formula	symmetry	case	theory	remark	result
low quartz (silicon(IV) oxide)	-	Ga_Si–C_Si complex, charge -1, C1 symmetry, local vibrational mode: the 2nd highest of 5, in a phonon gap	r2SCAN meta-GGA	-	share of the mode's kinetic energy (on the defect's C) 0.51; share of the mode's kinetic energy (on an O 1.42 Å from the defect's C) 0.12; share of the mode's kinetic energy (on an O 1.43 Å from the defect's C) 0.11; share of the mode's kinetic energy (on a nearby Si, the higher in share of 2 such) 0.04; share of the mode's kinetic energy (on an O 1.33 Å from the defect's C) 0.03; share of the mode's kinetic energy (on a nearby Si, the lower in share of 2 such) 0.02
β-trisilicon tetranitride	P6₃/m, hexagonal	Mg_Si–Mg_Si complex, charge -2, C1 symmetry, local vibrational mode: the 2nd highest of 2 found about its light atoms, mostly of atoms other than the defect's Mg	r2SCAN meta-GGA	the defect has a further local mode, which wasn't calculated; further local modes may be missing	share of the mode's kinetic energy (on an N 1.92 Å from the defect's Mg) 0.66; share of the mode's kinetic energy (on a nearby Si, the higher in share of 2 such) 0.09; share of the mode's kinetic energy (on a nearby Si, the lower in share of 2 such) 0.06; share of the mode's kinetic energy (on an N 1.94 Å from the defect's Mg) 0.03
4H-carborundum	-	Siᵢ center, 4H polytype, charge 0, Cs symmetry, local vibrational mode: the 4th highest of 4 found about its light atoms, mostly of atoms other than the defect's Si, in a phonon gap	r2SCAN meta-GGA	further local modes may be missing	share of the mode's kinetic energy (on the defect's Si) 0.02; share of the mode's kinetic energy (on a Si 2.55 Å from the defect's Si, the lower in share of 2 such) 0.02
wurtzite BeO	P63mc	interstitial H, charge -1, C3v symmetry, local vibrational mode: the 2nd highest of 2	r2SCAN meta-GGA	-	share of the mode's kinetic energy (on the defect's H) 0.95; angle of the motion from the c axis (for the defect's H) 0 degrees
corundum (aluminum(III) oxide)	-	Ga_Al–C_O complex, charge -2, C1 symmetry, local vibrational mode: the 2nd highest of 2	r2SCAN meta-GGA	the structure may be metastable in r2SCAN; may lie within the host's longitudinal optical band	share of the mode's kinetic energy (on the defect's C) 0.72; share of the mode's kinetic energy (on an Al 1.88 Å from the defect's C) 0.02; share of the mode's kinetic energy (on an Al 1.95 Å from the defect's C) 0.02; angle of the motion from the c axis (for the defect's C) 88 degrees
zinc-blende GaAs	F-43m	Si on As's site next to interstitial H, charge 0, nearly C3v symmetry, local vibrational mode: the 3rd highest of 6, mainly a stretch of Ga-Si	r2SCAN meta-GGA	-	share of the mode's kinetic energy (on the defect's Si) 0.78; share of the mode's kinetic energy (on a Ga 2.37 Å from the defect's Si, the highest in share of 3 such) 0.13; share of the mode's kinetic energy (on a Ga 2.37 Å from the defect's Si, the 2nd highest in share of 3 such) 0.04; share of the mode's kinetic energy (on a Ga 2.37 Å from the defect's Si, the 3rd highest in share of 3 such) 0.03; share of the mode's kinetic energy (on the defect's H) 0.02; angle of the motion from a ⟨111⟩ direction (for the defect's Si) 22 degrees
diamond-cubic Ge	Fd-3m	N on Ge's site next to interstitial H, at the measured lattice, charge 0, C3v symmetry, local vibrational mode: the 3rd highest of 4	r2SCAN meta-GGA	-	share of the mode's kinetic energy (on the defect's N) 0.83; share of the mode's kinetic energy (on the defect's H) 0.06; angle of the motion from a ⟨111⟩ direction (for the defect's N) 0 degrees
elemental silicon (Si)	-	C_Si–Bi_Si complex, charge -1, Cs but nearly C3v symmetry, local vibrational mode: the highest of 2	r2SCAN meta-GGA	-	share of the mode's kinetic energy (on the defect's C) 0.81; share of the mode's kinetic energy (on a Si 1.88 Å from the defect's C, the higher in share of 2 such) 0.09; share of the mode's kinetic energy (on a Si 1.88 Å from the defect's C, the lower in share of 2 such) 0.09; angle of the motion from a ⟨110⟩ direction (for the defect's C) 0 degrees
monoclinic zirconium(IV) oxide	P2₁/c, monoclinic	Si_Zr center, charge 0, C1 symmetry, local vibrational mode: the 2nd highest of 3	r2SCAN meta-GGA	the structure may be metastable in r2SCAN	share of the mode's kinetic energy (on an O 1.66 Å from the defect's Si) 0.41; share of the mode's kinetic energy (on an O 1.67 Å from the defect's Si) 0.29; share of the mode's kinetic energy (on the defect's Si) 0.18; share of the mode's kinetic energy (on an O 1.64 Å from the defect's Si) 0.06
HfZrO4	Pc	C on O's site, polar orthorhombic phase, Hf and Zr in alternate (001) planes, charge +2, at a 4-fold site of O, C1 symmetry, local vibrational mode: the 2nd highest of 2, an asymmetric O-C-Zr stretch	r2SCAN meta-GGA	-	share of the mode's kinetic energy (on the defect's C) 0.76; share of the mode's kinetic energy (on an O 1.50 Å from the defect's C) 0.15
beta-gallium sesquioxide	C2/m, monoclinic	Oᵢ–Oᵢ complex, charge -2, Ci symmetry, local vibrational mode: the only one, mainly a stretch of O-O	r2SCAN meta-GGA	-	share of the mode's kinetic energy (on one of the defect's two O) 0.49; share of the mode's kinetic energy (on the other of the defect's two O) 0.49
gallium mononitride (GaN)	-	Hᵢ–Fe_Ga complex, charge +1, C3v symmetry, local vibrational mode: the highest of 3, mainly a stretch of N-H	r2SCAN meta-GGA	-	share of the mode's kinetic energy (on the defect's H) 0.94; share of the mode's kinetic energy (on an N 1.02 Å from the defect's H) 0.06; angle of the motion from the c axis (for the defect's H) 0 degrees
m-hafnium(IV) oxide	-	Sc_Hf–C_O complex, charge +3, at a 3-fold site of O, C1 symmetry, local vibrational mode: the 3rd highest of 3	r2SCAN meta-GGA	may lie within the host's longitudinal optical band	share of the mode's kinetic energy (on an O 1.35 Å from the defect's C) 0.43; share of the mode's kinetic energy (on an O 1.32 Å from the defect's C) 0.36; share of the mode's kinetic energy (on the defect's C) 0.17
zinc-blende InP	F-43m	Be on In's site next to interstitial H, charge 0, C3v symmetry, local vibrational mode: the 5th highest of 7 found about its light atoms, in a phonon gap	r2SCAN meta-GGA	further local modes may be missing	share of the mode's kinetic energy (on the defect's Be) 0.35; share of the mode's kinetic energy (on a P 2.17 Å from the defect's Be, the highest in share of 3 such) 0.16; share of the mode's kinetic energy (on a P 2.17 Å from the defect's Be, the 2nd highest in share of 3 such) 0.15; share of the mode's kinetic energy (on a P 2.17 Å from the defect's Be, the 3rd highest in share of 3 such) 0.15; angle of the motion from a ⟨111⟩ direction (for the defect's Be) 1 degrees
bixbyite In2O3	Ia-3	N on O's site, charge 0, C1 symmetry, local vibrational mode: the only one, mainly a stretch of In-N	r2SCAN meta-GGA	may lie within the host's longitudinal optical band	share of the mode's kinetic energy (on the defect's N) 0.63; share of the mode's kinetic energy (on a nearby O) 0.11; share of the mode's kinetic energy (on an In 2.13 Å from the defect's N) 0.02; angle of the motion from a ⟨111⟩ direction (for the defect's N) 23 degrees
magnesium monoxide (MgO)	-	Hᵢ–Hᵢ complex, charge 0, C3v symmetry, local vibrational mode: the 4th highest of 4, mainly a rattling of the whole H2 molecule	r2SCAN meta-GGA	the structure may be metastable in r2SCAN; the structure changed as it relaxed	share of the mode's kinetic energy (on the other of the defect's two H) 0.50; share of the mode's kinetic energy (on one of the defect's two H) 0.24; share of the mode's kinetic energy (on a nearby O) 0.19; angle of the motion from a ⟨111⟩ direction (for the other of the defect's two H) 1 degrees
molybdenite (moly disulfide)	P6₃/mmc, hexagonal	Hᵢ–C_S complex, 2H polytype, at the measured lattice, charge -1, C3v symmetry, local vibrational mode: the 2nd highest of 5, a bend or wag of H across its bond to C, 2-fold degenerate	r2SCAN meta-GGA	-	share of the mode's kinetic energy (on the defect's H) 0.88; share of the mode's kinetic energy (on the defect's C) 0.11
zinc monoxide (ZnO)	-	Hᵢ–Li_Zn complex, charge 0, C3v symmetry, local vibrational mode: the 4th highest of 5, in a phonon gap	r2SCAN meta-GGA	-	share of the mode's kinetic energy (on an O 0.97 Å from the defect's H) 0.51; share of the mode's kinetic energy (on the defect's Li) 0.13; share of the mode's kinetic energy (on a nearby Zn) 0.07; share of the mode's kinetic energy (on the defect's H) 0.03; share of the mode's kinetic energy (on a Zn 2.60 Å from the defect's Li) 0.02; share of the mode's kinetic energy (on a Zn 2.61 Å from the defect's Li) 0.02
cuprite red copper oxide	-	Hᵢ–Hᵢ complex, charge 0, C1 symmetry, local vibrational mode: the 3rd highest of 6 found about its light atoms	r2SCAN meta-GGA	the structure may be metastable in r2SCAN; the defect has a further local mode, which wasn't calculated	share of the mode's kinetic energy (on the defect's H nearest to Cu) 0.97; angle of the motion from a ⟨110⟩ direction (for the defect's H nearest to Cu) 20 degrees